- RuAl (Pm-3m), randomly placed Si atoms on Al sites, 25.0 per 100 lattice sites, or 50% of the Al sites: LDA on PBEsol geometries density of states at the Fermi level 0.44 states/(eV atom)